Calculated properties

Cs3Nb2BiO9 (space group P-3m1)
functional: MACE-MPA-0 (machine-learned potential)
bulk modulus: 59 GPa

H2AlCl5 (space group P1)
functional: rVV10
bulk modulus: 8 GPa

TiNbMoN3 (space group Cm)
functional: PBEsol
mean distance from the Mo site to its 6 nearest neighbours: 2.158 Å

LiAgZnSiSe3Te (space group P1)
functional: HISS+SOC
computed smallest direct gap: 2.217 eV
hole mass (harmonic mean over directions): 0.653 m_e

La3In2 (space group Immm)
functional: PBEsol
volume: 30.6 Å³ per atom

SrRh2GeAs (space group Fmm2)
functional: r2SCAN
density of states within about 0.4 eV of the Fermi level: 0.545 states/eV per atom
highest zone-centre vibration of the computed cell: 249.2 cm⁻¹

Zr2CSi (space group P6_3/mmc)
functional: r2SCAN
volume: 16.2 Å³ per atom

Zn3Te2Cl2 (space group I213)
functional: PBEsol
computed smallest direct gap: 1.726 eV

CuAlSeS (space group Cm)
functional: r²SCAN+SOC
volume: 20.1 Å³ per atom

Ta4WCr (space group P4/mmm)
functional: optB86b-vdW+SOC
density of states within about 0.2 eV of the Fermi level: 1.064 states/eV per atom

Li2TiCrS4 (space group P2/m)
functional: HSE06
magnetic moment: 0.50 μB per atom

Hf6Nb2VIn3 (space group Cmmm)
functional: AM05
remark: doubtful
largest spin moment on one atom: 0.804 μB

BaAg2SiSe4 (space group I-42m)
functional: PBEsol
volume: 25.2 Å³ per atom

InAlAsP (space group P-4m2)
functional: PET-MAD-S 1.6 (machine-learned potential)
mean lattice thermal conductivity at 300 K: 21.28 W/(m K)
lattice thermal conductivity across the c axis at 300 K: 24.80 W/(m K)
lattice thermal conductivity along the c axis at 300 K: 14.26 W/(m K)
mean lattice thermal conductivity at 300 K with a single isotope of each element: 21.33 W/(m K)

Sc3N2 (space group P-3m1), (0001) in-plane biaxial strain of +1%
functional: PET-OMat-S (machine-learned potential)
remark: without LO-TO splitting
highest zone-center phonon: 519 cm⁻¹

CuSc3N2S2 (space group P-4m2), on the lattice of CuIn3N2S2
functional: HSE06
computed band gap: 1.20 eV